Computed values

1. missing O atom near the interface of noncrystalline Al$_2$O$_3$ with the β-Ga$_2$O$_3$($\bar{2}$01) surface, 6.0 Å into the β-Ga2O3 from interface 2, at a site bonded to 4 Ga: HSE06 hybrid DFT (remark: one site in one model; a metastable level; this method missed its lab check) (+2/+1) defect level above E$_V$ of β-Ga$_2$O$_3$ 4.07 eV, transition level below conduction band of β-Ga2O3 (+2/+1) 0.12 eV, (+2/+1) charge transition level above the VBM of amorphous Al$_2$O$_3$ 3.38 eV, trap level (+2/+1) below E$_C$ of a-Al$_2$O$_3$ 2.06 eV, (+1/0) defect level above E$_V$ of β-Ga$_2$O$_3$ 2.81 eV, transition level below conduction band of β-Ga2O3 (+1/0) 1.38 eV
2. Ir substituting for Al at the asymmetric 52.2° grain boundary (3 -4 0)/(2 -11 10) (Σ75) in CsCl-type IrAl, lowest arrangement found, 2.98 antisite atoms per nm²: DFT (PBEsol) (remark: not checked against measurements) average segregation energy per antisite atom relative to a substitutional site in bulk IrAl (negative if bound) -1.74 eV
3. Sn substituting for one Nb atom in the first layer of the Nb(110) surface: BEEF-vdW on rescaled rev-vdW-DF2 geometries (remark: the same calculation in rev-vdW-DF2 missed its lab check on pure metals) impurity formation energy E$_{form}$ for Sn in place of Nb, relative to the elemental solids α-Sn and Nb -1.57 eV, segregation energy ΔE$_{seg}$ referenced to a like site 4.6 Å beneath the surface (negative values favour this site) -0.98 eV
4. HfSiO$_4$ in non-crystalline form, one triplet O2 molecule, most stable site in a single supercell, center 2.68 Å from the nearest unperturbed host atom, shortest guest–host distance d(O–O) = 2.68 Å, static: r2SCAN+rVV10 (remark: a learned potential made the glass; the search can miss sites where the gas takes an electron or reacts) overall charge on the molecule by Bader partitioning -0.04 e, proportion of the isolated molecule's spin that remains localised on it 0.98, bond length of the molecule 1.223 Å, largest single-atom displacement of the glass network 0.09 Å, glass strain energy 0.04 eV
5. clean Ru(0001), surface Ru atom (bonded to 9 Ru, and to Cl of the adsorbate; level with the adsorbate-free surface's top heavy atom; one of 4 alike) beside the adsorbed product of the step WCl5 → WCl4* + Cl*, adsorbed at a surface density of 0.99 × 10¹⁴ per cm²: PBEsol ΔSCF on r2SCAN+rVV10 geometries (remark: its lab check passed, but had no case like this; the product may have lower forms) Ru 3d5/2 binding energy (referenced to the Fermi level, calibrated to one measured line) 279.76 eV, ruthenium 3d5/2 core-electron binding energy shift (ΔCEBE) from the same level in the substrate -0.23 eV
6. diamond cubic elemental silicon, C$_{i}$-Au$_{Si}$, charge -2, Cs symmetry, local vibrational mode: the highest of 2: r2SCAN meta-GGA fraction of the mode's kinetic energy localized on the defect's C atom 0.84, fraction of the mode's kinetic energy on a Si atom 1.81 Å from the defect's C atom 0.09, fraction of the mode's kinetic energy on a Si atom 1.82 Å from the defect's C atom 0.04, fraction of the mode's kinetic energy on a Si atom 1.85 Å from the defect's C atom 0.03, displacement angle θ relative to ⟨111⟩ (defect C) 15 °
7. the gas-phase dissociation AlCpH → AlCp + H: CCSD(T)//ωB97X-D3(BJ) (remark: not checked against measurements) BDE(0 K) 1.13 eV
8. gas-phase reaction In(NiPr2)3 → In(NiPr2)2 + NiPr2: a collision-limit estimate on r2SCAN-D4//PBE0-D3(BJ) (remark: not checked against measurements) upper-bound log10 k(p→∞) at 200 °C, with k in s⁻¹ 1.4, upper-bound log10 k(p→∞) at 300 °C, with k in s⁻¹ 4.9, upper-bound log10 k(p→∞) at 400 °C, with k in s⁻¹ 7.3